compound  case  theory  remark  free-surface segregation energy from a substitutional site in bulk NiAl (negative if bound) (solute on the NiAl fracture surface) [eV]
S substituting for Ni at the coincidence interface of NiAl(110) with N-terminated wurtzite AlN(000-1)  one solute atom per 0.93 nm², matched at 8:11 surface cells, rotated by 12.4°, AlN strained by 3.7% and -2.7%  r2SCAN  not checked against measurements; an idealized interface, with no sites tried inside the AlN; the conductor would break within itself first  -4.21